First-principles data

Calculations on a surface Mo atom (bonded to 10 Mo, and to 2 C of the adsorbate; 0.2 Å above the adsorbate-free surface's top heavy atom) beside intact adsorbed benzotriazole on uncovered (110) face of molybdenum (adsorbed at an areal density of 0.89/nm²) with r2SCAN on r2SCAN+rVV10 geometries yield a Bader charge of Mo (ground state) of 0.25 e and a Bader charge of Mo (with the core hole, counting its charge) of -0.21 e.